Computed values

formula, case, method, remark, result
Co(iPr-amd)2 adsorbed on Co(0001), "iPr-amd: N,N'-diisopropylacetamidinate", RPBE//rev-vdW-DF2, "the same calculation in rev-vdW-DF2 missed its lab check; may be bound too weakly, as this method favours another spin", "E_ads (negative if bound) 1.28 eV; formation energy referenced to solid Co and gas-phase CH4, NH3 and H2 19.72 eV"
non-crystalline InGaZnO4, "Ga atom (with a share of the trapped electrons; neighbours O at 1.82, 1.87 and 1.94 Å; nearest metal In at 2.57 Å; 2.69 Å from the defect) at an O vacancy holding one H (charge -1; as H on metal; the missing O was bonded to 1 In, 1 Ga and 2 Zn; nearest metals Zn at 1.9 Å, Zn at 2.1 Å, In at 2.7 Å, Ga at 2.7 Å and Zn at 3.1 Å)", HSE06 on r²SCAN geometries, "such values missed their lab check; a learned potential made the glass; metals trap two of the electrons, and in HSE06 such forms are almost never as stable as charge +1; the sign means little, as η is near 1", gallium-71 quadrupolar coupling C_Q -21.3 MHz; asymmetry parameter η of the electric field gradient tensor 0.89
gas-phase ion-pair formation e⁻ + Mo(allyl) → Mo⁺ + allyl⁻ + e⁻, -, ωB97M-V//ωB97X-D3(BJ), not checked against measurements, thermodynamic threshold (T = 0 K) 8.20 eV
"monoclinic (P21/c) ZrO2 with La on 12.5% of the cation sites and compensating vacancies on 3.12% of the O sites, with the dopants filling adjacent cation planes in turn, normal to the polar phase's c axis", "stress-free, Zr28La4O62 cell", r²SCAN+rVV10, -, average Bader charge per La atom 2.16 e; average Bader charge per Zr atom 2.67 e; average Bader charge per O atom -1.35 e
a-InGaO (In:Ga = 1:5), "O atom (bonded to 3 Ga; 3.54 Å from the defect) at interstitial H (charge +1; as a hydroxyl; nearest metals Ga at 2.3 Å, Ga at 2.6 Å, Ga at 2.6 Å, Ga at 2.7 Å and Ga at 2.9 Å)", HSE06 on r²SCAN geometries, such values missed their lab check; a learned potential made the glass, C_Q(¹⁷O) 5.58 MHz
bare Ru(0001) surface, "reaction HfCp(NMe2)3 → C11H22HfN3* + H* (by C-H scission; HfCp(NMe2)3 = (cyclopentadienyl)tris(dimethylamido)hafnium) at a full inhibitor layer of acetylacetone (enol) (bound by Hacac → C5H7O2* + ½ H2; 2.5 per nm²), 1.57 nm² slab cell, gas phase at 10 Pa", transition-state theory on optB88-vdW//r²SCAN+rVV10, "not checked against measurements; assumes that the H is carried off; the inhibitors move aside, over an unknown barrier; with estimated vibrations", "log10(net TOF / s⁻¹) at 150 °C, without competing reactions -7.4; log10(net TOF / s⁻¹) at 250 °C, without competing reactions -7.3; log10(net TOF / s⁻¹) at 350 °C, without competing reactions -7.2"
Si2N2O on Si(001), "Si dangling bond (backed by three Si, a centre of the Pb family) near the interface, 0.8 Å into the Si from interface 1, total charge 0, reaction: Si-H → H in one of that atom's back bonds", r²SCAN + transition-state theory with a kT/h prefactor, one path at one site in one model; the same calculation in HSE06 missed its lab check, log10 of the forward rate constant (s⁻¹) from the ZPE-corrected barrier at 125 °C -7.8; log10 of the forward rate constant (s⁻¹) from the ZPE-corrected barrier at 400 °C 0.9
surface reaction Br2(ads) → 2 Br(ads) on Si-terminated MoSi2(112) (tetragonal phase), -, rev-vdW-DF2, "this method missed its lab check; the path may rise further; only an estimate, as no saddle converged", "forward barrier E_a,fwd, referenced to the adsorbed reactant 0.02 eV; E_TS relative to the gas-phase reactant -1.42 eV"
surface species SiH3OCH(CH2N(CH3)2)(CH3) on Si-terminated NiSi2(111), -, optB88-vdW//rev-vdW-DF2, "the same calculation in rev-vdW-DF2 missed its lab check; some starts fell apart, so it may be short-lived", "E_ads (negative if bound) -1.02 eV; formation energy with gas-phase CH4, NH3, H2O, SiH4 and H2 molecules as reference 2.71 eV"
amorphous In-Ga oxide (In:Ga = 2:1), "O atom (of a hydroxyl; neighbours Ga at 1.97 Å (which has 4 O), In at 2.32 Å (4 O), In at 2.41 Å (6 O); H at 1.006 Å; 1.01 Å from the defect) at interstitial H (charge -1; as a hydroxyl; nearest metals Ga at 2.4 Å, In at 2.4 Å, Ga at 2.4 Å, In at 2.7 Å and Ga at 2.7 Å)", LAK ΔSCF on r²SCAN geometries, "a learned potential made the glass; the structure isn't a minimum in HSE06; metals trap two of the electrons, and in HSE06 such forms are almost never as stable as charge +1; without the cell's charged background, about 0.2 eV higher per unit of positive charge", "O 1s chemical shift in binding energy, referenced to the average of all O sites in the defect-free film 2.15 eV"
neutral Ne atom interacting with a neutral Mg atom in vacuum, "vs. E_cm, classical scattering on the repulsive part of V(r), lowest state found", scalar-relativistic LDA, not checked against measurements, transport cross section at 100 eV 2.24 Å²; transport cross section at 300 eV 1.14 Å²; transport cross section at 1000 eV 0.462 Å²; transport cross section at 3000 eV 0.184 Å²
polar orthorhombic (Pca21) ZrO2 with La on 6.25% of the cation sites and compensating vacancies on 1.56% of the O sites, "(111) film at -3% biaxial strain, one quasi-random Zr30La2O63 cell, single domain, axis 1 the long one and 3 along the polarization as counted from fluorite", r2SCAN, not checked against measurements, piezoelectric tensor element e33 -2.30 C/m²; piezoelectric tensor element e31 -0.48 C/m²; piezoelectric tensor element e32 -2.96 C/m²; piezoelectric tensor element e15 0.11 C/m²; piezoelectric tensor element e24 1.07 C/m²